Calculated properties

IrZr$_{3}$ in I$\bar{4}$2m, No. 121
functional: r²SCAN
transport spin polarisation P$_{t}$ (negative for minority spin): -3 %
ħω_p (minimum over directions): 1.93 eV
largest principal plasma frequency: 2.20 eV
ρλ figure of merit: 23.6 10⁻¹⁶ Ω m²
best-axis ρλ product: 19.8 10⁻¹⁶ Ω m²
resistivity × electron MFP, worst axis: 26.0 10⁻¹⁶ Ω m²

PdTiP in Pnma, No. 62
functional: r²SCAN
transport spin polarisation P$_{t}$ (negative for minority spin): 19 %
ħω_p (minimum over directions): 2.00 eV
largest principal plasma frequency: 2.29 eV
ρλ figure of merit: 27.8 10⁻¹⁶ Ω m²
best-axis ρλ product: 25.4 10⁻¹⁶ Ω m²
resistivity × electron MFP, worst axis: 33.8 10⁻¹⁶ Ω m²

CaLiGe$_{2}$ in Pnma, No. 62
functional: r2SCAN+rVV10
transport spin polarisation P$_{t}$ (negative for minority spin): 0.0 %
root-mean-square Fermi speed ⟨v_F²⟩^(1/2): 4.48 10⁵ m/s
ħω_p (minimum over directions): 2.13 eV
ρλ figure of merit: 28.7 10⁻¹⁶ Ω m²
best-axis ρλ product: 17.4 10⁻¹⁶ Ω m²
resistivity × electron MFP, worst axis: 47.8 10⁻¹⁶ Ω m²

Pd$_{3}$Ba$_{4}$Si$_{2}$P$_{3}$ in R3, No. 146
functional: r²SCAN
transport spin polarisation P$_{t}$ (negative for minority spin): 0.0 %
ħω_p (minimum over directions): 1.12 eV
largest principal plasma frequency: 1.88 eV
ρλ figure of merit: 55.2 10⁻¹⁶ Ω m²
best-axis ρλ product: 43.4 10⁻¹⁶ Ω m²
resistivity × electron MFP, worst axis: 121.1 10⁻¹⁶ Ω m²

Ta$_{2}$CSe$_{2}$ in R$\bar{3}$m, No. 166
functional: r²SCAN
transport spin polarisation P$_{t}$ (negative for minority spin): 0.0 %
ħω_p (minimum over directions): 1.29 eV
largest principal plasma frequency: 2.29 eV
ρλ figure of merit: 59.9 10⁻¹⁶ Ω m²
best-axis ρλ product: 50.6 10⁻¹⁶ Ω m²
resistivity × electron MFP, worst axis: 94.7 10⁻¹⁶ Ω m²

Ta$_{2}$BBr$_{2}$ in P$\bar{3}$m1, No. 164
functional: r2SCAN+rVV10
transport spin polarisation P$_{t}$ (negative for minority spin): 0.0 %
root-mean-square Fermi speed ⟨v_F²⟩^(1/2): 7.68 10⁵ m/s
ħω_p (minimum over directions): 0.58 eV
ρλ figure of merit: 24.2 10⁻¹⁶ Ω m²
best-axis ρλ product: 16.2 10⁻¹⁶ Ω m²
largest principal plasma frequency: 4.83 eV

PtCs$_{3}$Ge$_{4}$ in Pmmn, No. 59
functional: r2SCAN+rVV10
transport spin polarisation P$_{t}$ (negative for minority spin): 0.0 %
root-mean-square Fermi speed ⟨v_F²⟩^(1/2): 7.63 10⁵ m/s
ħω_p (minimum over directions): 0.22 eV
ρλ figure of merit: 48.8 10⁻¹⁶ Ω m²
best-axis ρλ product: 18.3 10⁻¹⁶ Ω m²
Drude plasma energy (maximum over directions): 4.71 eV

PtPdLi$_{2}$ in P$\bar{6}$m2, No. 187
functional: r2SCAN+rVV10
transport spin polarisation P$_{t}$ (negative for minority spin): 0.0 %
root-mean-square Fermi speed ⟨v_F²⟩^(1/2): 8.79 10⁵ m/s
ħω_p (minimum over directions): 3.43 eV
ρλ figure of merit: 10.2 10⁻¹⁶ Ω m²
best-axis ρλ product: 7.5 10⁻¹⁶ Ω m²
resistivity × electron MFP, worst axis: 34.9 10⁻¹⁶ Ω m²